Simulation summary

Formula; Space group; Case; Theory; Remark; Result
ordered GaTe0.25Se0.75; P2/m; -; SevenNet-0+D3(BJ) (machine-learned potential); -; energy of formation -0.51 eV per atom
ordered InTe0.25Se0.25S0.5; Cm; 2D slab, N = 2 layers; r²SCAN+D3(BJ); -; cleavage energy 0.23 J/m²
BiSbSeTe2; C2/m; 2D slab, 1-layer slab; r²SCAN+D3(BJ); -; electron affinity 4.36 eV
C2HfSi; P3m1; neutral C-site vacancy (site 2 of 6), 36-atom host supercell; DFT-PBEsol; -; "mean outward shift of the defect site's first shell of neighbours 0.041 Å; largest shift of a host atom 0.205 Å"
Bi4CaCdO12; Pm; -; DFT-PBEsol; doubtful: the cell and its end members may not have kept one structure; energy of mixing from CaBi2O6 and CdBi2O6 in the Pmn21 structure -0.137 meV/atom
CsCl-type CoSi; Pm-3m; (110) surface, 9.7 Å film; DFT-PBEsol; -; net moment 0.18 μB per atom
Cd5S6Zn; P31m; -; DFT-PBEsol; doubtful; static permittivity 9.6
CsKNaAlH6; F-43m; -; DFT-PBEsol; -; "longitudinal speed of sound in a polycrystal 4.546 km/s; transverse speed of sound in a polycrystal 2.783 km/s; elastic Debye temperature 378.3 K"
ordered Ge0.8Si0.2(100) surface; C2/m; 17.2 Å film with H-terminated surfaces; DFT-PBEsol; -; "distance between the film's outermost nuclei other than H 16.02 Å; shortest distance between two atoms other than H 2.349 Å"
rutile iridium(IV) oxide; -; neutral O-site vacancy, 24-site supercell, μ_Ir at the Ir-rich limit; PET-OMat-S (machine-learned potential); -; defect formation energy 2.24 eV
ordered W0.5Mo0.5S0.5Te1.5; Pm; -; rev-vdW-DF2; -; energy of formation -0.34 eV per atom
ordered CdTe0.375S0.125Se0.5; R3m; -; Stillinger-Weber (force field); -; "shear modulus (Hill average) 26.27 GPa; Young's modulus (Hill average) 66.89 GPa; elastic constant C11 85.25 GPa; elastic constant C12 31.65 GPa; elastic constant C13 29.31 GPa; elastic constant C33 91.53 GPa"